Calculated properties

| Compound | Symmetry | Case | Functional | Result |
|---|---|---|---|---|
| BiMoN3 | Pmc2_1 | in the YMoN3 lattice | DFT-PBEsol | computed VBM–CBM gap 0.42 eV |
| RhCuAs | F-43m | - | DFT-PBEsol | elastic stiffness c44 42.67 GPa; intraband plasma frequency ωp (isotropic average) 6.870 eV; direction-averaged ρλ 7.105 10⁻¹⁶ Ω m²; Voigt-Reuss-Hill Poisson ratio ν_VRH 0.422; polycrystalline longitudinal elastic wave velocity vl 4.733 km/s; polycrystalline shear wave velocity 1.735 km/s |